First-principles data

Task: estimate the EAM (force field) result for h-TiAl2 (-1.5% biaxial strain parallel to (001)).
Answer: ΔE vs. the undeformed cell 1.891 meV atom⁻¹ and mean in-plane stress (negative in compression) -1.228 GPa

Q: What does PBE give for BaPbSn2O6 (space group #38) (+0.8% biaxial strain parallel to (001))?
A: The ΔE vs. the undeformed cell is 1.400 meV atom⁻¹ and the mean in-plane stress (negative in compression) is 2.084 GPa.

Task: estimate the PET-OMAD-S (machine-learned potential) result for a freestanding sheet of ReMoS4 (+1.6% in-plane uniaxial strain perpendicular to the shortest lattice vector).
Answer: ΔE vs. the undeformed cell 2.033 meV atom⁻¹ and uniaxial membrane stress (negative in compression) 1.493 N/m

Task: estimate the PET-OMat-S (machine-learned potential) result for HfZr2Ti3N6 (space group #12) (-0.5% biaxial strain parallel to (001)).
Answer: ΔE vs. the undeformed cell 0.838 meV atom⁻¹ and mean in-plane stress (negative in compression) -2.465 GPa

Task: estimate the PBEsol result for Ca6SnGeO2 (space group P4/mmm) (+2.4% biaxial strain in the (001) plane, other dimensions held).
Answer: ΔE vs. the undeformed cell 10.64 meV atom⁻¹ and mean in-plane stress (negative in compression) 3.278 GPa

Q: What does PBEsol give for CsRbCl2 (space group P-3m1) (+3% biaxial strain in the (0001) plane, other dimensions held)?
A: The ΔE vs. the undeformed cell is 5.887 meV atom⁻¹ and the mean in-plane stress (negative in compression) is 0.865 GPa.

Task: estimate the rigid-ion Morse (force field) result for Mg6ZnO7 (space group #166) (under biaxial strain of -2.25% in the (10-10) plane, other dimensions fixed).
Answer: ΔE vs. the undeformed cell 13.24 meV atom⁻¹ and mean in-plane stress (negative in compression) -10.56 GPa

Q: What does rigid-ion Morse (force field) give for ordered Mg0.5Zn0.5O (space group #187) (-1.5% biaxial strain parallel to (10-10))?
A: The ΔE vs. the undeformed cell is 2.490 meV atom⁻¹ and the mean in-plane stress (negative in compression) is -2.467 GPa.

Task: estimate the MACE-MPA-0 (machine-learned potential) result for BaZrNi8Sn2 (space group #65) (uniaxially strained by -2.25% along [100]).
Answer: ΔE vs. the undeformed cell 3.030 meV atom⁻¹ and axial stress under uniaxial loading (tensile positive) -2.764 GPa

Q: What does MACE-MPA-0 (machine-learned potential) give for MgCd2HgSe4 (space group #25) (under uniaxial strain of +3% in the [010] direction, other dimensions fixed)?
A: The ΔE vs. the undeformed cell is 5.035 meV atom⁻¹ and the axial stress under uniaxial loading (tensile positive) is 1.783 GPa.

Task: estimate the MACE-MPA-0 (machine-learned potential) result for MnFe2Si (space group #225) (under uniaxial strain of +2.4% in the [111] direction, other dimensions fixed).
Answer: ΔE vs. the undeformed cell 7.015 meV atom⁻¹ and axial stress under uniaxial loading (tensile positive) 8.309 GPa

Task: estimate the PBE+D3(BJ) result for ordered InTe0.5Se0.5 (space group #8) (uniaxially strained by -0.8% along [100]).
Answer: ΔE vs. the undeformed cell 0.306 meV atom⁻¹ and axial stress under uniaxial loading (tensile positive) -0.374 GPa